DFT results

Compound & Space group & Method & Formation enthalpy [eV/atom] \\
\hline
CdSnCu2O4 & Pmm2 & r²SCAN & -0.86 \\
TiCu₃ & Pm-3m & MACE-MPA-0 (machine-learned potential) & 0.09 \\
Cu₅PO₄Te & P4/nmm & r2SCAN+D4 & -0.93 \\
KTl2TaSe4 & I-42m & GAM & -0.64 \\